First-principles data

HISS gives Sr on Hf's site in monoclinic HfO2 (P21/c) (net spin 0 μB at charge 0 and 1 μB at charge -1, in a metastable form at charge 0) (remark: one charge is never the lowest (negative U); such values missed their lab check) a ħΩ (charge 0, 0/-1 configuration coordinate) of 45 meV, a relaxation energy in charge state -1, from the equilibrium geometry of charge state 0 of 4.72 eV, a mean number of phonons emitted (Huang–Rhys factor) on relaxing in charge state -1 from the charge 0 geometry of 150 and a ħΩ (charge -1, 0/-1 configuration coordinate) of 30 meV.